First-principles data

- tetragonal TaAl6(101) (space group I4/mmm), thickness t = 8.4 Å: r2SCAN+SOC work function φ 3.99 eV
- monoclinic CrRu2(100) (space group C2/m), thickness t = 18.5 Å: HSEsol work function φ 4.44 eV
- monoclinic Fe3CoNi6(010) (space group P2_1/m), thickness t = 6.0 Å: r2SCAN+rVV10 work function φ 5.01 eV
- tetragonal NbWMo3(100) (space group I4mm), thickness t = 7.9 Å: r2SCAN+SOC work function φ 3.95 eV
- HfZrSe3Te (space group C2/m), sheet, 2 layers: LDA work function φ 5.43 eV
- tetragonal LaRu2Ge2(100) (space group I4/mmm), thickness t = 6.4 Å: TM work function φ 4.09 eV
- trigonal BaLaPd2P2(11-20) (space group P-3m1), thickness t = 8.4 Å: r²SCAN work function φ 3.46 eV
- AgZn4 (space group I4/mmm), (001) surface, 9.6 Å film: r²SCAN work function φ 4.28 eV
- orthorhombic Ti6MoCo5(010) (space group Cmmm), thickness t = 6.3 Å: PBEsol work function φ 4.32 eV
- orthorhombic NbVMo3(001) (space group Cmcm), thickness t = 6.6 Å: r²SCAN work function φ 4.67 eV
- monoclinic WAlO4(010) (space group P2_1/c), thickness t = 9.0 Å: LDA work function φ 4.86 eV
- ScZrBi, (001) film, about 8 Å thick (on the ordered crystal's own axes): optB88-vdW work function φ 3.26 eV
- MgAgF4 (space group P21/c), (001) surface, 10.8 Å film: TASK work function φ 6.93 eV
- beta-PtO2(001), thickness t = 6.3 Å: LAK work function φ 5.76 eV
- trigonal Nb4V2Mo3(10-10) (space group P-3m1), thickness t = 3.9 Å: PBEsol work function φ 4.19 eV
- SrPdSb (space group I41md), (100) surface, 9.0 Å film: TASK work function φ 3.10 eV
- tetragonal Rh4PtAl5(110) (space group P4/mmm), thickness t = 4.2 Å: BEEF-vdW work function φ 5.01 eV
- L10 TaIr(110), thickness t = 6.0 Å: PBEsol work function φ 4.79 eV
- tetragonal Mn3Ni2(001) (space group P4/mmm), thickness t = 7.6 Å: PBEsol (remark: doubtful) work function φ 4.65 eV
- Cr2Rh5, (001) film, about 10 Å thick ({11-23} on the underlying hexagonal axes), with Ir for the outermost Rh: r²SCAN (remark: doubtful) work function φ 4.60 eV
- Pd3Cu2In (space group Cmmm), (010) surface, 18.5 Å film: PBEsol work function φ 4.62 eV
- rhombohedral HfZr2N(11-20) (space group R-3m), thickness t = 6.4 Å: PBEsol work function φ 3.15 eV
- Fe5AlSi4 (space group P4/mmm), (101) surface, 10.8 Å film: PBEsol work function φ 4.48 eV
- tetragonal Ba4CaZn(101) (space group P4/mmm), thickness t = 8.0 Å: r2SCAN+rVV10 work function φ 2.44 eV